Calculated properties

BaIn2(P2O7)2 (space group C2/c, no. 15) (at T = 600 K) was studied in DFT (r2SCAN), where its median mean free path of heat-carrying phonons equals 2.5 nm, its median heat-carrier speed equals 2.3 km s⁻¹ and its median lifetime of heat-carrying phonons equals 1.1 ps. Within r2SCAN+rVV10, GdSI (space group Pmmn, no. 59) (at T = 300 K) is found to have a median mean free path of heat-carrying phonons of 8.7 nm, a median heat-carrier speed of 1.5 km s⁻¹ and a median lifetime of heat-carrying phonons of 6.7 ps. Within DFT (r2SCAN), AgCrTiS4 (space group I212121, no. 24) (at T = 300 K) is found to have a median mean free path of heat-carrying phonons of 25 nm, a median heat-carrier speed of 2.2 km s⁻¹ and a median lifetime of heat-carrying phonons of 12 ps. Cu2FeSiSe4 (space group I-42m, no. 121) (at T = 600 K) was studied in DFT (r2SCAN), where its median mean free path of heat-carrying phonons equals 62 nm, its median heat-carrier speed equals 2.3 km s⁻¹ and its median lifetime of heat-carrying phonons equals 23 ps. Within DFT (r2SCAN), BiPdSbO6 (space group P312, no. 149) (at T = 300 K) is found to have a median mean free path of heat-carrying phonons of 27 nm, a median heat-carrier speed of 2.3 km s⁻¹ and a median lifetime of heat-carrying phonons of 13 ps. MgBeSi2As4 (space group I-4, no. 82) (at T = 300 K) was studied in DFT (r2SCAN), where its median mean free path of heat-carrying phonons equals 200 nm, its median heat-carrier speed equals 2.8 km s⁻¹ and its median lifetime of heat-carrying phonons equals 61 ps. Within r2SCAN+U, wolframite NiWO4 (at T = 600 K) is found to have a median mean free path of heat-carrying phonons of 16 nm, a median heat-carrier speed of 2.8 km s⁻¹ and a median lifetime of heat-carrying phonons of 4.9 ps. Within r2SCAN+rVV10, GdOBr (space group P4/nmm, no. 129) (at T = 600 K) is found to have a median mean free path of heat-carrying phonons of 9.1 nm, a median heat-carrier speed of 2.5 km s⁻¹ and a median lifetime of heat-carrying phonons of 3.8 ps.